Calculated properties

tetragonal LaPbSbTe (P4/mmm) was studied in r²SCAN+rVV10, where its density ρ equals 7.13 g/cm3, its atomisation energy per atom equals 4.17 eV/atom and its total DOS at the Fermi energy equals 0.019 per eV per atom.